Task: estimate the r2SCAN result for an In atom (bonded to 7 O; 3.86 Å from the defect) at interstitial H (charge -1; as H on metal; nearest metals Zn at 1.6 Å, Zn at 1.9 Å, Zn at 2.1 Å, Zn at 2.3 Å and Zn at 3.0 Å) in a-InGaZnO (In:Ga:Zn = 2:1:3) (remark: such values missed their lab check, which had only other elements; a learned potential made the glass; usually not the lowest form at this charge).
Answer: ¹¹⁵In quadrupolar coupling constant C_Q 198 MHz and asymmetry parameter of the nuclear quadrupole interaction 0.78

Task: estimate the r2SCAN result for an In atom (bonded to 6 O; 2.65 Å from the defect) at interstitial H (charge -1; as a hydroxyl; nearest metals In at 2.3 Å, In at 2.5 Å, Zn at 2.5 Å, In at 2.6 Å and In at 2.8 Å) in a-InGaZnO (In:Ga:Zn = 4:2:3) (remark: such values missed their lab check, which had only other elements; a learned potential made the glass; metals trap two of the electrons, and in HSE06 such forms are almost never as stable as charge +1).
Answer: ¹¹⁵In quadrupolar coupling constant C_Q -164 MHz and asymmetry parameter of the nuclear quadrupole interaction 0.72

Task: estimate the r2SCAN result for an In atom (neighbours O at 2.11, 2.14, 2.32, 2.43 and 2.56 Å; H at 1.79 Å; nearest metal Ga at 3.01 Å; 1.79 Å from the defect) at interstitial H (charge -1; as H on metal; nearest metals In at 1.8 Å, Ga at 2.8 Å, In at 3.1 Å, In at 3.1 Å and Zn at 3.2 Å) in a-InGaZnO4 at a low density of 4.75 g/cm³ (remark: such values missed their lab check, which had only other elements; a learned potential made the glass; usually not the lowest form at this charge).
Answer: ¹¹⁵In quadrupolar coupling constant C_Q 425 MHz and asymmetry parameter of the nuclear quadrupole interaction 0.79

Q: What does r2SCAN give for an In atom (bonded to 6 O; 3.27 Å from the defect) at interstitial H (charge -1; as H on metal; nearest metals In at 1.8 Å, In at 2.0 Å, In at 3.0 Å, Ga at 3.0 Å and Zn at 3.2 Å) in a-InGaZnO (In:Ga:Zn = 2:1:2) (remark: such values missed their lab check, which had only other elements; a learned potential made the glass; usually not the lowest form at this charge)?
A: The ¹¹⁵In quadrupolar coupling constant C_Q is -155 MHz and the asymmetry parameter of the nuclear quadrupole interaction is 0.85.

Q: What does r2SCAN give for an In atom (bonded to 5 O at 2.00 to 2.50 Å) in amorphous In2O3 (a-In2O3) (defect-free, melt-quenched sample 1) (remark: such values missed their lab check, which had only other elements; a learned potential made the glass)?
A: The ¹¹⁵In quadrupolar coupling constant C_Q is -390 MHz and the asymmetry parameter of the nuclear quadrupole interaction is 0.17.

Task: estimate the LAK on r2SCAN geometries result for an In atom (bonded to 5 O; 2.72 Å from the defect) at an O vacancy holding two H (charge +2; as one H on metal and a hydroxyl; the missing O was bonded to 3 In and 1 Zn; nearest metals Zn at 1.9 Å, In at 2.1 Å, In at 2.2 Å, In at 2.4 Å and In at 3.6 Å) in a-InGaZnO (In:Ga:Zn = 4:1:1) (remark: such values missed their lab check, which had only other elements; a learned potential made the glass).
Answer: ¹¹⁵In quadrupolar coupling constant C_Q 315 MHz

Q: What does LAK on r2SCAN geometries give for an In atom (bonded to 7 O; 3.95 Å from the defect) at an O vacancy holding one H (charge -1; as H on metal; the missing O was bonded to 3 In; nearest metals In at 1.9 Å, In at 2.2 Å, In at 2.4 Å, In at 2.5 Å and Ga at 3.6 Å) in a-InGaZnO (In:Ga:Zn = 5:1:6) (remark: such values missed their lab check, which had only other elements; a learned potential made the glass; it may ionize in a larger cell; metals trap two of the electrons, and in HSE06 such forms are almost never as stable as charge +1; includes a lasting rearrangement of the glass)?
A: The ¹¹⁵In quadrupolar coupling constant C_Q is -172 MHz.

Q: What does HSE06 on r2SCAN geometries give for an In atom (bonded to 5 O; 3.28 Å from the defect) at interstitial H (charge -1; as H on metal; nearest metals In at 1.8 Å, Ga at 2.2 Å, Zn at 2.3 Å, In at 3.1 Å and In at 3.3 Å) in a-InGaZnO (In:Ga:Zn = 3:1:2) (remark: such values missed their lab check, which had only other elements; a learned potential made the glass; usually not the lowest form at this charge; the sign means little, as η is near 1)?
A: The ¹¹⁵In quadrupolar coupling constant C_Q is -171 MHz.